First-principles data

When the band of the symmetric Si-C stretch of CH3 bonded to Si (one mode per cell) at the reacting site after the step O-H* + SiMe3(NMe2) → O-SiMe3* + HNMe2 on OH-terminated α-cristobalite SiO2(101) with 4.9 single Si-OH groups per nm² (lateral cell size 1.6 nm²) is calculated with DFT-PBEsol (remark: not checked against measurements; the product may have lower forms; less sure, as it couples to atoms that were held), the IR intensity per cell with the field normal to the surface is 4.5 km/mol.